- clean (110) surface of tungsten, reaction ZrCl4 → ZrCl3* + Cl* at a full inhibitor layer of aniline (bound by aniline → C6H6N* + ½ H2; 2.0 per nm²), less one molecule per cell,, 1.48 nm² cell: r²SCAN+rVV10 reacting Zr-Cl distance at the transition state 3.27 Å, reacting Zr-W distance at the transition state 3.12 Å, reacting Cl-W distance at the transition state 2.49 Å